Simulation summary

At the HISS level, silicon on the hafnium site (Si(Hf)) in monoclinic HfO2 (spin-polarized, total moment 1 μB at charge state +1 and 0 μB at charge state 0) (remark: such values missed their lab check) shows an emission linewidth at 0 K for electron capture by the +1 charge state of 0.63 eV.
At the hybrid DFT (HSE06) level, tetragonal P42/nmc HfO2 with Ga and Nb substituting 12.5% and 12.5% of the cations, respectively (no applied stress, one SQS realization with cell contents Hf24Ga4Nb4O64) (remark: the same calculation in r2SCAN+rVV10 missed its lab check; the tetragonal cell is distorted, and is tetragonal only on average; the cell is held, and may deform if free; linear only in small fields) shows a ⟨ε^S⟩, static relative permittivity of 36.5, a lowest principal clamped static permittivity ε^S of 17.5, a middle eigenvalue of the static dielectric tensor at fixed strain of 41.4 and a maximum principal value of the clamped static dielectric tensor (constant strain) of 50.7.
According to DFT-LDA, wurtzite AlN:Si with 6.25% cation-site substitution and 2.08% of cation sites vacant for charge compensation ((0001) film, +3% epitaxial strain, one Al44Si3N48 SQS supercell) (remark: not checked against measurements) has a unit-cell edge length a of 3.172 angstrom and a c of 4.838 angstrom.
At the B2GP-PLYP-D3(BJ)//ωB97X-D3(BJ) level, gaseous VO(NH2) (name: amidooxovanadium) (remark: not checked against measurements; spin-contaminated) shows an adiabatic ionization energy (AIE) of 7.24 eV.
According to RPBE//rev-vdW-DF2, the CHCHCHCCHCHO* + O* → CHCHCHCCHCO* + OH* step on the (111) surface of Ir (remark: not checked against measurements) has a reaction energy with each species adsorbed separately of -0.19 eV.
According to r²SCAN+rVV10, a short-circuited WN(0001)/AlN(0001)/WN(0001) capacitor with a wurtzite film and W-terminated electrodes (8 cation planes thick, NiAs-type WN strained to fit the film, abrupt single-domain model, at the interface that the polarization points toward) (remark: not checked against measurements) has a d(outermost film cations–first electrode plane) of 2.64 angstrom, a corrugation of the electrode plane nearest the film of 0.14 angstrom, a net Bader charge on the half of the electrode adjacent to the interface of -4.93 e/nm², a mean Bader charge q_Bader of the film's outermost N of -2.40 e and a maximum vertical offset Δz of the film's N from its outermost cations (positive toward the electrode) of -0.62 angstrom.
According to r²SCAN ΔSCF on HSE06 geometries, an O atom (bonded to 3 Al at 1.80 to 1.91 Å; 1.9 Å from the defect's centre; 5.2 Å into the amorphous Al2O3 from the interface) at an O vacancy with added 2 F (charge 0; 5.6 Å into the amorphous Al2O3 from the interface) in a stack of amorphous Al2O3 on amorphous InGaZnO4 (remark: atoms' shifts narrowly missed their lab check; one small model of the interface; the band offset between the layers probably has the wrong sign) has an oxygen 1s binding energy minus its average over the interior of the amorphous InGaZnO4 lacking the defect of 1.20 eV.
At the DFT (r2SCAN) level, H interstitial in amorphous In-Ga-Zn-O (In:Ga:Zn = 2:2:1) (independent structural model 5 with 168 atoms) (remark: a learned potential made the glass; not checked against measurements) shows a mean energy over all O sites relative to the most stable form found, charge +1 of 0.97 eV and an energy standard deviation across all O sites, charge +1 of 0.43 eV.
According to ωB97M-V/SMD//B3LYP-D4 with no outer waters, [Y(H2O)8]³⁺(aq) + SO4²⁻(aq) ⇌ [Y(SO4)(H2O)7]⁺(aq) + H2O (ligand, in any protonation state: sulfate) (remark: this method missed its lab check; the method's mean absolute error on like measurements is 8.1 log units) has a log10 K_assoc at T = 25 °C of 11.5 and a ΔrG⦵(25 °C) of -65.9 kJ/mol.
At the DFT (r2SCAN) level, an O atom (bonded to 1 In, 1 Ga and 1 Zn; 2.92 Å from the defect) at interstitial H (charge -1; as H on metal; nearest metals In at 1.7 Å, Zn at 2.5 Å, Ga at 2.7 Å, Ga at 2.7 Å and Ga at 3.6 Å) in amorphous InGaZnO4 (cooled at 3 K/ps) (remark: not checked against measurements; a learned potential made the glass; usually not the lowest form at this charge; includes a lasting rearrangement of the glass; without the cell's charged background, about 0.2 eV higher per unit of positive charge; with the core hole its sign may differ) shows an O 1s BE shift (initial state only) vs. mean O BE of the defect-free film of -0.40 eV and an initial-state chemical shift of the O 1s XPS binding energy from the same atom's defect-free value of -0.12 eV.
According to harmonic transition-state theory on RPBE//rev-vdW-DF2, the elementary step Al(C2H5)3I* → Al(C2H5)3* + I* at the Al/Sc-terminated (111) surface of Al3Sc has a log₁₀ of the forward rate constant kf (s⁻¹) at 200 °C of 9.8, a log₁₀ of the forward rate constant kf (s⁻¹) at 300 °C of 10.1, a log₁₀ of the forward rate constant kf (s⁻¹) at 400 °C of 10.4 and a log10 of the site-normalized backward rate constant in s⁻¹ at unit coverages, 300 °C of 9.0.
At the RPBE on r²SCAN geometries level, P solute atom at an Cu lattice site, coherent TB on (111), in Cu (space group Fm-3m, #225) (remark: not checked against measurements) shows a ΔE_seg (site adjacent to the fault plane, nearest position, negative = segregation favored) of -0.066 eV.
According to LC-ωPBE-D3(BJ)/SMD//B3LYP-D4, the aqueous reaction SiF3-NHSiH3 + OH⁻ (Si–N scission, SiN_x cluster model) (3 additional explicit waters, etchant concentration 1 mol/L, associative mechanism, alternative to the lowest-energy path located) (remark: this method missed its lab check; ωB97M-V's Si-N barriers are far below those from measured etch rates) has a ΔG‡(25 °C, largest rise from reactants or any earlier minimum) of 62.4 kJ/mol.
According to HSE06 on r²SCAN geometries, an O atom (bonded to 2 In and 2 Zn; 2.48 Å from the defect) at an O vacancy holding one H (charge +1; as H on metal; the missing O was bonded to 3 In and 1 Zn; nearest metals In at 2.1 Å, In at 2.3 Å, Zn at 2.4 Å, In at 2.7 Å and Zn at 3.1 Å) in amorphous phase of In-Ga-Zn-O with 4:2:3 cation stoichiometry (remark: such values missed their lab check; a learned potential made the glass) has a ¹⁷O QCC (C_Q) of 4.05 MHz.
At the transition-state theory on optB88-vdW//r²SCAN+rVV10 level, MoO2Cl2 adsorbed on a full inhibitor layer of benzotriazole (bound by benzotriazole → C6H4N3* + ½ H2; 5.0 per nm²), less one molecule per cell, on bare TiN(100) (1.78 nm² cell, gas at 10 Pa) (remark: not checked against measurements; it binds more strongly between the inhibitors; its electronic state is in doubt; with estimated vibrations) shows a log10 θeq of the intact molecule at 400 °C, neglecting reactions of -9.5.
At the r²SCAN+rVV10 level, a T-phase (P42/nmc) Hf0.5Zr0.5O2 (100) film with 8 layers of metal ions and vacuum on both sides (orientation referred to a 3.6 Å × 3.6 Å × 5.2 Å cell, cation planes alternately Hf and Zr, 3 surface O replaced 1:1 with NH per 37 Å² on each face) (remark: not checked against measurements; it may have no barrier to the lower form; only metastable) shows a mean cation–NH bond distance for 3-fold coordinated NH at the surface of 2.25 angstrom, a mean Bader charge of surface μ_3-NH of -1.22 e, a mean cation–NH2 bond distance for 2-fold coordinated NH2 at the surface of 2.36 angstrom, a mean Bader charge of surface μ_2-NH2 of -0.66 e, a mean d(M–O_3c) at the surface of 2.14 angstrom and an average q_Bader of surface O bound to 3 cations of -1.34 e.
According to RPBE//rev-vdW-DF2, the CH2C(C)C(CH)CH2* + O* → CH2C(C)C(C)CH2* + OH* step on the (10-15) surface of Ru has an activation energy relative to the separately adsorbed reactants of 1.55 eV.
At the PBE0-D3(BJ)//ωB97X-D3(BJ) level, gaseous In(vinyl)3 (name: trivinylindium) (remark: not checked against measurements) shows a vertical IE of 8.96 eV, an adiabatic ionization energy (AIE) of 8.08 eV, a VEA of 0.23 eV, an adiabatic electron affinity of 0.57 eV and an anion vertical detachment energy of 1.27 eV.
According to PBE0-D3(BJ)/SMD//B3LYP-D4, the aqueous reaction H2O2 + [Si(OH)3(SiH2BH3)]⁻ → H2O + [Si(OH)3(OSiH2BH3)]⁻ (undissociated molecules at 1 mol/L in pure water, no explicit solvent) (remark: checked against only a few measurements) has a reaction Gibbs energy ΔrG at 25 °C of -521.7 kJ/mol.
According to ωB97M-V//ωB97X-D3(BJ), the gas-phase dissociative ionization e⁻ + GaCl2(OiPr) → GaCl(OiPr)⁺ + Cl + 2 e⁻ (remark: not checked against measurements) has a thermochemical onset at 0 K of 11.64 eV.
According to harmonic transition-state theory on r²SCAN+rVV10//rev-vdW-DF2, the CH2C(C)O* + O* → CHC(C)O* + OH* step on the (321) surface of Mo (remark: the same calculation in rev-vdW-DF2 missed its lab check on barriers) has a common logarithm of the rate constant of the forward reaction in s⁻¹ per site, at 200 °C and unit coverages of -0.1, a common logarithm of the rate constant of the forward reaction in s⁻¹ per site, at 300 °C and unit coverages of 2.1, a common logarithm of the rate constant of the forward reaction in s⁻¹ per site, at 400 °C and unit coverages of 3.7 and a log10 of the site-normalized backward rate constant in s⁻¹ at unit coverages, 300 °C of 4.3.
At the rev-vdW-DF2 level, nitrogen incorporated at one Si lattice site 1.9 Å beneath the PtSi(011) surface (Si-terminated) (nitrogen atom shifts off its nominal site on relaxing, crystal axes b < a < c) (remark: this method missed its lab check on pure metals; metastable, as a structure with a displaced host atom lies lower; reference state: a whole plane shifted sideways, so it may depend on the slab's size) shows an impurity segregation energy, E(this site) − E(same site type 5.1 Å deep) of 0.02 eV.
At the r²SCAN ΔSCF on r²SCAN+rVV10 geometries level, a C atom (in C11H13Hf; bonded to 3 H and Hf) of reacted HfCp2Me2 (split into C11H13Hf (on O) and CH3 (on Si)) on dried a-SiO2 with strained, exposed Si atoms and 1.4 free OH groups per nm² (at a coverage of 0.69/nm²) (remark: not checked against measurements; one small patch, and a learned potential made the glass; the surface is metastable, as it has a lower form; other products may be lower) shows a core-level C 1s binding-energy shift (relative to C bonded to 3 H and Hf in gaseous HfCp2Me2) of 0.14 eV, an initial-state part of the C 1s shift (relative to C bonded to 3 H and Hf in gaseous HfCp2Me2) of 0.68 eV and a final-state (screening) part of the C 1s shift (relative to C bonded to 3 H and Hf in gaseous HfCp2Me2) of -0.54 eV.
At the rev-vdW-DF2 level, Hf substituting for one Nb atom at a depth of 0.7 Å in Si-terminated NbSi2(10-12) (remark: this method missed its lab check on pure metals) shows a substitution energy of Hf for Nb relative to bulk Hf and bulk Nb of 0.04 eV and an impurity segregation energy, E(this site) − E(same site type 4.1 Å deep) of -0.19 eV.